DFT results

Q: What does PBEsol give for Ga3Al5As4Bi4 in R3m (remark: doubtful; metallic, and in good metals electrons carry most of the heat; the lattice part leaves out scattering by electrons, so may be too high)?
A: The phonon thermal conductivity along the c-axis at 300 K is 3.701 W/(m K).